With r2SCAN+rVV10, we obtain for KLiB2Br8 in R-3, no. 148 an electron effective mass in the ab plane of 0.90 m₀ and an electron m* (∥ c) of 20 m₀.

Calculations on BaPdPtBi2 in P21/m, no. 11 with r2SCAN+rVV10 yield a perceptual lightness L* of 70, a CIE a* of 10, a b* (CIELAB color) of 5 and a C* of 11.

With r2SCAN+rVV10, we obtain for NaTl3Ce2Se6 in C2/m, no. 12 an electric field gradient V_zz at Na of 0.27 ×10²¹ V/m², an EFG asymmetry parameter η at the Na site of 0.96, an abs(C_Q) for Na of 0.673 MHz and a highest-frequency Na NQR line of 0.385 MHz.

With r2SCAN+U, we obtain for VSiF6 in R-3, no. 148 a mean V spin moment together with the spin it induces in its surroundings of 3 μ_B.